Calculated properties

r2SCAN with HSE06 band edges run on CaBi₆V₄O₂₀ in P-1, lead at the bismuth position, Wyckoff position 2i (0.2, 0.71, 0.67), at the chemical potential limit that most favours the defect finished: formation energy with Fermi level at valence band top (charge +1) = 0.36 eV, formation energy with Fermi level at valence band top (charge -1) = 2.32 eV
r2SCAN+rVV10 with HSE06 band edges run on Ba₂SrAs₄ in Fdd2, nitrogen at the arsenic position, 16b site (0.09, 0.33, 1.0), under growth conditions most favorable to the defect finished: formation energy with Fermi level at valence band top (charge +2) = 2.24 eV, formation energy with Fermi level at valence band top (charge +1) = 2.06 eV, formation energy with Fermi level at valence band top (charge 0) = 2.36 eV
r2SCAN+rVV10 with HSE06 band edges run on Sr3P4 in Fdd2, N on P's site, site 16b at 0.09 0.17 0.99, in the growth that favours it most finished: formation energy with Fermi level at valence band top (charge +2) = 1.20 eV, formation energy with Fermi level at valence band top (charge +1) = 1.27 eV, formation energy with Fermi level at valence band top (charge 0) = 1.73 eV
r2SCAN with HSE06 band edges run on orthorhombic Sr2Si in Pnma, Al on Si's site, in the growth that favours it most finished: formation energy with Fermi level at valence band top (charge +1) = 0.27 eV, formation energy with Fermi level at valence band top (charge 0) = 0.48 eV, formation energy with Fermi level at valence band top (charge -1) = 1.08 eV
r2SCAN with HSE06 band edges run on Li₄WO₅ in P-1, magnesium at the lithium position, Wyckoff site 1a, (x, y, z) = (0, 0, 0), atomic chemical potentials minimizing the defect formation energy (remark: further charges may be stable) finished: formation energy with Fermi level at valence band top (charge +1) = -3.66 eV, formation energy with Fermi level at valence band top (charge 0) = 0.30 eV
r2SCAN with HSE06 band edges run on 27R-carborundum, interstitial lithium atom, optimal growth conditions for forming the defect finished: formation energy with Fermi level at valence band top (charge +1) = -0.12 eV, formation energy with Fermi level at valence band top (charge 0) = 2.74 eV
r2SCAN with HSE06 band edges run on NdPS in Pnma, nitrogen at the sulfur position, 4c site at fractional coordinates (0.01, 0.25, 0.32), growth optimized for forming this defect (remark: further charges may be stable) finished: formation energy with Fermi level at valence band top (charge +1) = 3.39 eV, formation energy with Fermi level at valence band top (charge -1) = 2.90 eV
r2SCAN+rVV10 with HSE06 band edges run on HgCdSeS in R3m, F on Se's site, in the growth that favours it most finished: formation energy with Fermi level at valence band top (charge +1) = 0.41 eV, formation energy with Fermi level at valence band top (charge 0) = 1.09 eV, formation energy with Fermi level at valence band top (charge -1) = 2.31 eV